{"formula": "tungsten silicide", "sg": "I4/mmm", "case": "S hopping between interstitial positions", "xc": "RPBE on rescaled r2SCAN geometries", "remark": "not checked against measurements", "migration energy for three-dimensional diffusion excluding zero-point energy [eV]": 1.96, "activation energy for three-dimensional migration including r2SCAN zero-point energy [eV]": 1.91}
{"formula": "adsorbate-free TiN(100)", "case": "band of the rock of CH3 bonded to Si (mixed with the antisymmetric Si-C stretch of CH3 bonded to Si; the 2nd highest in wavenumber of 3 such; one mode per cell) at the reacting site after the step SiMe3Cl → SiMe3* + Cl*, simulation cell of 1.2 nm²", "xc": "r2SCAN+rVV10", "remark": "not checked against measurements; the product may have lower forms", "integrated IR absorption intensity per cell, polarised along the surface normal [km/mol]": 2.7}
{"formula": "amorphous GeSe", "case": "reaction Ge-Ge + HF → Ge-F + H-Ge of one molecule with one Ge-Ge bond, at one 2.5 Å bond picked for a low product, with the attacked Ge bonded to 3 Se and 1 Ge, and the leaving Ge to 4 Ge at angles of 82°, 107° and 112° to the bond", "xc": "transition-state theory on r2SCAN+rVV10", "remark": "not checked against measurements; a learned potential made the glass; no tunnelling or back reaction", "log10 of the pre-exponential factor in s⁻¹ at 25 °C, including the zero-point contribution": 14.6, "intrinsic rate constant at 400 °C with the molecule in place at the bond (log10 of the value in s⁻¹)": 5.0, "log10 per-bond rate (s⁻¹, equilibrated with 1 bar of gas, 400 °C)": -2.8, "log10 of the pre-exponential factor in s⁻¹ at 400 °C, including the zero-point contribution": 13.8, "intrinsic rate constant at 900 °C with the molecule in place at the bond (log10 of the value in s⁻¹)": 8.5, "log10 per-bond rate (s⁻¹, equilibrated with 1 bar of gas, 900 °C)": 1.1}
{"formula": "atomic F adsorbed on Co/Si-terminated CoSi2(110)", "xc": "r2SCAN+rVV10//rev-vdW-DF2", "remark": "the same calculation in rev-vdW-DF2 missed its lab check", "adsorption energy (negative values indicate binding) [eV]": -4.98, "formation energy (reference species: HF(g), H2(g)) [eV]": -1.30}
{"formula": "hydroxylated HfO2 (monoclinic) (-111), 2.3 terminal + 2.3 bridging OH/nm^2", "case": "reaction O-H* + CoCp2 → O-Co(C5H5)* + CpH (first ligand exchange), surface supercell of 1.31 nm²", "xc": "r2SCAN+rVV10", "remark": "not checked against measurements", "E_ads of the unreacted molecule (negative = bound) [eV]": -1.02, "reaction energy at the most stable site found, from separated reactants to separated products [eV]": -0.06, "reaction energy from separated reactants to adsorbed products, before desorption [eV]": -0.15}
{"formula": "amorphous oxide of In and Zn in the atomic ratio 5:1", "case": "O atom (neighbours In at 2.10 Å (which has 5 O), In at 2.12 Å (5 O), In at 2.18 Å (6 O), In at 2.54 Å (6 O)), melt-quench model no. 4, without defects, 1 eV smearing, energy calibration from the experimental ZnO peak position", "xc": "r2SCAN with half a core hole", "remark": "such values missed their lab check; a learned potential made the glass", "E_onset (O K-edge, σ = 0.25 Mb) [eV]": 531.21, "O K-edge absorption centroid position in the 528–548 eV window [eV]": 538.33, "location of the 1st of 4 maxima in the O K-edge absorption cross-section [eV]": 533.3, "energy position of oxygen K-edge XANES peak 2 of 4 [eV]": 536.9, "energy position of peak 3 of 4 in the O K-edge absorption spectrum [eV]": 538.9, "photon energy of the 4th of 4 absorption maxima at the oxygen K edge [eV]": 541.1}
{"formula": "platinum", "sg": "Fm-3m", "case": "suspended (111)-oriented film, 0.68 nm in thickness,, slab of 3 atomic layers, ordered O adlayer (7.5 atoms/nm²) on the top surface, 300 K, transport along [10-1]", "xc": "GGA-PBEsol", "remark": "not checked against measurements", "G_ball/W (ΔE_F = -0.2 eV) [G₀/nm]": 10.7, "G_ball/W (ΔE_F = -0.1 eV) [G₀/nm]": 8.59, "G_ball/W (ΔE_F = +0.1 eV) [G₀/nm]": 9.79, "G_ball/W (ΔE_F = +0.2 eV) [G₀/nm]": 9.50}
{"formula": "the gas-phase dissociative ionization e⁻ + AlH2(NMe2) → AlH2 + NMe2⁺ (rearranged) + 2 e⁻", "xc": "B2GP-PLYP-D3(BJ)//ωB97X-D3(BJ)", "remark": "not checked against measurements", "thermochemical reaction threshold ΔE(0 K) [eV]": 9.81}
{"formula": "(0001) face of beta-Si3N4 carrying 6.0 NH2 and 6.0 NH groups per square nanometer", "case": "etch step (*N)2(*NH)SiH + HCl(g) → (*N)2(*NH)SiCl + H2(g) (HCl replacing H), in-plane cell area of 1.50 nm²", "xc": "r2SCAN+rVV10", "zero-point correction to the barrier measured from the separated reactants [eV]": 0.03, "zero-point energy correction to the reaction energy from separated reactants to separated products [eV]": -0.11}
{"formula": "(001)-oriented polar orthorhombic Hf0.5Zr0.5O2 (space group Pca2_1) between short-circuited titanium-terminated TiN(111) electrodes", "case": "8 cation planes (ordered alloy), rock-salt TiN under strain to fit the film, abrupt single-domain interfaces, polarization taken relative to cubic fluorite, top interface missing 1/6 O per outermost cation, polarized away from the top interface", "xc": "TASK on r2SCAN+rVV10 geometries", "remark": "not checked against measurements; the film became distorted at an interface", "normal component of the electric field within the film (negative if directed against the polarisation) [MV/cm]": -3.5}
{"formula": "anatase titanium(IV) oxide", "sg": "I41/amd", "case": "Er dopant on a Ti site (ErTi)", "xc": "r²SCAN", "remark": "the spin is unsure", "number of unpaired electrons outside 4f shells in charge state +3": 2, "number of unpaired electrons outside 4f shells in charge state +1": 0.0, "number of unpaired electrons outside 4f shells in charge state -1": 0.0}
{"formula": "gaseous GaCl2(dmp)", "case": "name: dichloro(3-dimethylaminopropyl)gallium", "xc": "G0W0@ωB97X-D3(BJ)//ωB97X-D3(BJ)", "remark": "not checked against measurements", "binding energy of occupied level 14, counted from the highest, with levels of like energy grouped [eV]": 16.6, "binding energy of occupied level 15, counted from the highest, with levels of like energy grouped [eV]": 17.6, "binding energy of occupied level 16, counted from the highest, with levels of like energy grouped [eV]": 19.6, "binding energy of occupied level 17, counted from the highest, with levels of like energy grouped [eV]": 21.2, "binding energy of occupied level 18, counted from the highest, with levels of like energy grouped [eV]": 22.8, "binding energy of occupied level 19, counted from the highest, with levels of like energy grouped [eV]": 23.7}
{"formula": "rutile magnesium difluoride", "sg": "P42/mnm", "case": "Fe interstitial defect (Fe_i)", "xc": "HSE", "remark": "a lower state may be missing; this method missed its lab check", "most positive stable charge state [e]": 3}
{"formula": "GaN(10-10)-supported Bi_4 cluster (bare support)", "case": "lowest-energy structure found, unreacted with the surface", "xc": "HSE06+D3(BJ)//r2SCAN+rVV10", "remark": "the same calculation in r2SCAN+rVV10 missed its lab check", "energy released per atom when isolated adatoms aggregate into the cluster (positive if exothermic) [eV]": 0.95, "E_b/n relative to isolated gas-phase atoms (positive = bound) [eV]": 3.25, "dissociation energy into adsorbed 2-atom and 2-atom clusters [eV]": 0.92}
{"formula": "[Y(C2H5O7P2)(H2O)6](aq) ⇌ [Y(C2H4O7P2)(H2O)4]⁻(aq) + 2 H2O + H⁺(aq)", "case": "ligand, in any protonation state: 1-hydroxyethane-1,1-diphosphonate", "xc": "ωB97M-V/SMD//B3LYP-D4 with no outer waters and a literature proton hydration energy", "remark": "this method missed its lab check; the method's mean absolute error on like measurements is 4.1 log units", "acidity constant pK_a at 25 °C": 5.6, "standard-state reaction Gibbs free energy (25 °C) [kJ mol⁻¹]": 31.9}
{"formula": "amorphous oxide with a metal composition of In:Ga:Zn = 2:3:1", "case": "O atom (neighbours Ga at 1.86 Å (which has 4 O), In at 2.13 Å (5 O), In at 2.14 Å (6 O); 3.25 Å from the defect) at an O vacancy (charge +2; the missing O was bonded to 2 In and 1 Ga; nearest metals In at 2.1 Å, In at 2.4 Å, Ga at 2.8 Å, Ga at 3.1 Å and Zn at 3.3 Å), broadening = 1 eV, energy calibrated to expt. ZnO peak", "xc": "r2SCAN with a full core hole", "remark": "not checked against measurements; a learned potential made the glass; includes a lasting rearrangement of the glass", "maximum cross-section σ_max of the 1st of 3 O K-edge absorption peaks [Mb]": 1.01, "σ_abs at O K-edge peak 2 of 3 [Mb]": 0.80, "O K-edge absorption cross section at the 3rd of 3 peaks [Mb]": 0.39}
{"formula": "RuTi", "sg": "Pm-3m", "case": "Ag diffusion via vacancies, substitutional on the Ti site, paired with a Ti vacancy, chemical potentials limited by the elemental phases or spontaneous vacancy formation, competing compounds neglected", "xc": "optB86b-vdW on r2SCAN geometries", "remark": "the same calculation in r2SCAN missed its lab check; may not be converged with the cell's size; an upper bound; diffusion in real samples may be far faster", "Q with thermal equilibrium vacancies (Ru-rich limit) [eV]": 4.89, "Q with thermal equilibrium vacancies (Ti-rich limit) [eV]": 6.42}
{"formula": "amorphous oxide with a metal composition of In:Ga:Zn = 1:1:2", "case": "Zn atom (bonded to 4 O; 3.60 Å from the defect) at an O vacancy (charge +2; the missing O was bonded to 1 Ga and 3 Zn; nearest metals Zn at 2.1 Å, Zn at 2.3 Å, Ga at 2.9 Å, Zn at 2.9 Å and Zn at 3.4 Å)", "xc": "LAK on r2SCAN geometries", "remark": "such values missed their lab check; a learned potential made the glass", "electric quadrupole interaction constant C_Q(⁶⁷Zn) [MHz]": 25.1}
{"formula": "ordered Hf0.5Zr0.5O2", "sg": "P21", "case": "Pd interstitial defect (Pd_i), chemically ordered alloy", "xc": "HSE", "remark": "a lower state may be missing; less sure for a partly filled d or f shell; a charge may not be stable; the host's gap may be too narrow; this method missed its lab check", "(4-/3-) defect level above the top of the valence band [eV]": 5.21, "(4-/3-) defect level below the bottom of the conduction band [eV]": 0.52}
{"formula": "Tb-doped monoclinic Hf0.5Zr0.5O2 (P21/c) with Tb on 18.8% of cation sites and charge-compensating vacancies on 4.69% of O sites", "case": "fully relaxed, single Hf13Zr13Tb6O61 SQS", "xc": "r2SCAN+rVV10", "volumetric mass density [g/cm³]": 7.881, "effective polar phonon frequency [cm⁻¹]": 333}
{"formula": "Ta3B4", "sg": "Immm", "case": "no grain boundaries, completely diffuse surface scattering, orientation average", "xc": "PBEsol + a Boltzmann size-effect model", "remark": "not checked against measurements; its bulk resistivity comes from a calculation that missed its lab check", "electrical resistivity at T = 295 K for a square cross-section interconnect line with 5 nm width [μΩ·cm]": 29.5, "electrical resistivity at T = 295 K for a square cross-section interconnect line with 10 nm width [μΩ·cm]": 19.2, "electrical resistivity at T = 295 K for a square cross-section interconnect line with 20 nm width [μΩ·cm]": 13.9, "electrical resistivity at T = 295 K for a square cross-section interconnect line with 50 nm width [μΩ·cm]": 10.8}
{"formula": "reaction Si3H8* → SiH3SiH2* + SiH3* on Si-terminated tetragonal MoSi2(112) precovered with 1.8 C6H6 per nm²", "case": "A = 1.65 nm²", "xc": "optB88-vdW//rev-vdW-DF2", "remark": "the same calculation in rev-vdW-DF2 missed its lab check on clean surfaces' barriers; an adsorbed state may be short-lived; only an estimate, as no saddle converged", "activation energy of the reverse reaction from the separately adsorbed products [eV]": 1.79}
{"formula": "luzonite Ga0.75Al0.25As", "case": "Pd dopant on an Al site (PdAl), chemically ordered alloy", "xc": "G0W0@r2SCAN + r2SCAN relaxation energies", "remark": "less sure for a partly filled d or f shell; a charge may not be stable; a doubtful quasiparticle; not converged with the cell's size; not checked against measurements", "(+/2+) defect level above the top of the valence band [eV]": 0.14}
{"formula": "amorphous oxide of In and Ga in the atomic ratio 2:1", "case": "O atom (neighbours Ga at 1.84 Å (which has 5 O), In at 2.10 Å (5 O), In at 2.52 Å (7 O), In at 2.57 Å (6 O)), melt-quench model no. 4, without defects, 1 eV smearing, energy calibration from the experimental ZnO peak position", "xc": "r2SCAN with half a core hole", "remark": "such values missed their lab check; a learned potential made the glass", "E_onset (O K-edge, σ = 0.25 Mb) [eV]": 531.33, "O K-edge absorption centroid position in the 528–548 eV window [eV]": 538.62, "location of the 1st of 3 maxima in the O K-edge absorption cross-section [eV]": 533.0, "energy position of oxygen K-edge XANES peak 2 of 3 [eV]": 537.7, "energy position of peak 3 of 3 in the O K-edge absorption spectrum [eV]": 541.5}